First-principles data

| formula | case | theory | shortest S(adsorbate)-Cu(surface) bond length [angstrom] |
|---|---|---|---|
| tBuSH adsorbed on bare Cu(111) | associative (non-dissociative) adsorption at 1.14 nm⁻² | rev-vdW-DF2 | 2.34 |